DFT results

## Hf8C3N3S2 (P-3m1)
GGA-PBEsol results
N(E) within ~0.4 eV of E_F: 0.286 states/eV per atom

## Mn2Rh3Ge (manganese rhodium germanide) (#65)
r²SCAN results
E_f: -0.56 eV per atom

## CuZn3Ga (Cmcm)
MS1 results
remark: doubtful: it includes the strain energy of another functional's geometry
E_f: -0.04 eV per atom

## MgYAu4Al2 (R-3m), neutral Al vacancy, 32-atom cell
GGA-PBEsol results
N(E) within ~0.4 eV of E_F: 0.372 states/eV per atom

## rhombohedral arsenic(III) telluride, substitutional P impurity at the As site, 1 of 14 replaced
r2SCAN+D3(BJ) results
substitution energy: 0.42 eV

## YFeF6 (yttrium iron fluoride) (#225), (1 1 0) facet, film thickness 8.7 Å
r2SCAN+rVV10 results
specific surface energy: 1.28 J/m2

## Nb9SeS8 (#9), mid pair
r²SCAN results
minimum Se–Se separation: 4.710 Å

## V10Ge7 (vanadium germanide) (#162), substitutional Sb impurity at the Ge site (12-fold site), 1 of 14 replaced
HSE results
substitution energy: 1.20 eV

## rubidium silver bismuth chloride (1 0 0) (#87), film thickness 3.7 Å
r2SCAN+D3(BJ)-ATM results
specific surface energy: 0.34 J/m2

## CrPtPd6 (P4/mmm), Au substituting for Pt, 1 in 4
r²SCAN results
remark: doubtful
net spin magnetic moment per cell: 8.534 μB

## LaFe2Ga9 intermetallic (#191), neutral Ga self-interstitial, 24-atom supercell, referenced to the pure elements
SevenNet-l3i5 (machine-learned potential) results
E_f: 0.97 eV

## Cs2K2HgSb2 (cesium potassium mercury antimonide) (#166), substitutional Tl impurity at the Hg site, 1 of 4 replaced
HSE results
calculated widest DOS gap near the Fermi level E_F: 0.824 eV
net spin magnetic moment per cell: 1 μB
maximum local spin moment: 0.039 μB